Task: estimate the r²SCAN result for the (11-20) surface plane of B2NP (P3m1) (d_slab = 5.8 Å).
Answer: ionization energy 5.4 eV